First-principles data

HSE06 run on ferroelectric orthorhombic HfO2, hafnium-site lanthanum paired with hafnium-site lanthanum finished: complex binding energy (La_{Hf}[0] + La_{Hf}[0] ⇌ (La_{Hf}–La_{Hf})[0], energy cost of separating the pair) = 0.43 eV, complex binding energy (La_{Hf}[-1] + La_{Hf}[-1] ⇌ (La_{Hf}–La_{Hf})[-2], energy cost of separating the pair) = -0.11 eV